Simulation summary

LaRu3Si2 (P6/mmm), +2% biaxial strain in the (10-10) plane by r²SCAN -> DOS within ~0.2 eV of E<sub>F</sub> 0.909 states/eV per atom